the study of adsorption in HSE06 (starting from r²SCAN's structures) predicts that Ni1 Sb2 Sm1(001) [P4/nmm] has an adsorption energy of Cl by HSE06 of -2.29 eV.